First-principles data

When the SrAu$_3$ (11$\bar{2}$0) surface (R$\bar{3}$m) (7.0-Å-thick slab) is calculated with r2SCAN, the E$_{vac}$ − E$_F$ is 4.0 eV.
We ran r2SCAN on the Sr$_2$Bi$_2$O$_2$Te$_3$ (010) surface (C2/m) (6.4-Å-thick slab) and found that its E$_{vac}$ − E$_F$ is 4.1 eV.
We ran BEEF-vdW on the ScPd$_2$Ga (10$\bar{1}$0) surface (P6$_3$/mmc) (11.1-Å-thick slab) and found that its E$_{vac}$ − E$_F$ is 4.0 eV.
When the Mg$_4$Cu$_2$Zn (0001) surface (R$\bar{3}$m) (21.1-Å-thick slab) is calculated with LDA, the E$_{vac}$ − E$_F$ is 3.5 eV.
We ran PBEsol on the Sc$_4$TiN$_4$ (100) surface (I4/m) (3.5-Å-thick slab) and found that its E$_{vac}$ − E$_F$ is 2.7 eV.
When the L12 NbRu$_3$ (311) surface (Pm$\bar{3}$m) (3.5-Å-thick slab) is calculated with PBEsol, the E$_{vac}$ − E$_F$ is 4.3 eV.
We ran r²SCAN+D3(BJ) on the RhPdAs (10$\bar{1}$0) surface (P$\bar{6}$2m) (5.6-Å-thick slab) and found that its E$_{vac}$ − E$_F$ is 4.7 eV.
When the (110) surface of La2IrPd (P4/mmm) (10.1 Å film) is calculated with r2SCAN, the E$_{vac}$ − E$_F$ is 2.6 eV.
We ran PBEsol on a film, in (11$\bar{2}$0) orientation, of Ca$_2$Mg$_2$Cu (~8 Å thick, indexed on the ordered crystal's axes, outermost Ca replaced by Sr) and found that its E$_{vac}$ − E$_F$ is 3.1 eV.
When the ScPd$_6$Ga$_2$ (010) surface (C2/m) (4.5-Å-thick slab) is calculated with PBEsol, the E$_{vac}$ − E$_F$ is 4.5 eV.
When the SrAgCu (11$\bar{2}$0) surface (P$\bar{6}$m2) (13.4-Å-thick slab) is calculated with mBEEF, the E$_{vac}$ − E$_F$ is 3.2 eV.
When the Sc$_5$As$_4$Se (010) surface (Immm) (10.8-Å-thick slab) is calculated with PBEsol, the E$_{vac}$ − E$_F$ is 3.9 eV.
When the V$_2$AuS$_4$ (110) surface (Imm2) (9.2-Å-thick slab) is calculated with HSE06, the E$_{vac}$ − E$_F$ is 4.8 eV.
When the GaGeSb (10$\bar{1}$1) surface (R$\bar{3}$m) (14.5-Å-thick slab) is calculated with r²SCAN+D3(BJ)+SOC, the E$_{vac}$ − E$_F$ is 4.6 eV.
We ran HSE06 on the (001) surface of Zr2Pd2Au (Cmcm) (9.7 Å film) and found that its E$_{vac}$ − E$_F$ is 4.0 eV.
We ran HSE06 on the Sc$_5$GeS$_5$ (100) surface (C2/m) (11.0-Å-thick slab) and found that its E$_{vac}$ − E$_F$ is 3.5 eV.
When a film, in (010) orientation, of Cu$_2$GeTe$_3$ (approximately 13 Å thick, with S on the outermost Te sites) is calculated with BEEF-vdW, the E$_{vac}$ − E$_F$ is 5.0 eV.
We ran r2SCAN on the Pd$_8$Zn$_2$As (001) surface (Immm) (19.7-Å-thick slab) and found that its E$_{vac}$ − E$_F$ is 4.9 eV.
We ran HISS on the Ba$_6$IrPt (11$\bar{2}$0) surface (R$\bar{3}$) (11.4-Å-thick slab) and found that its E$_{vac}$ − E$_F$ is 2.2 eV.
When the (110) surface of BaSr2Ca3 (P4/mmm) (13.0 Å film) is calculated with v2-sregTM (remark: doubtful: the cells may differ in a second way, such as a distortion that only some of them made, so their differences needn't come from the stated change), the E$_{vac}$ − E$_F$ is 2.6 eV.
When the Ta$_4$WCr (110) surface (P4/mmm) (9.0-Å-thick slab) is calculated with HSE06, the E$_{vac}$ − E$_F$ is 4.8 eV.
When the MoIr$_3$Al$_2$ (101) surface (P4/mmm) (13.8-Å-thick slab) is calculated with PBEsol, the E$_{vac}$ − E$_F$ is 4.4 eV.
When a film, in (100) orientation, of Sr$_6$MgAg (thickness ≈ 9 Å, indexed as {110} in the underlying tetragonal cell, Zn substituted for the outermost Mg) is calculated with PBEsol, the E$_{vac}$ − E$_F$ is 2.6 eV.
When the (11-20) surface of AuIn2Sn2Sb (R-3m) (10.8 Å film) is calculated with WC, the E$_{vac}$ − E$_F$ is 4.2 eV.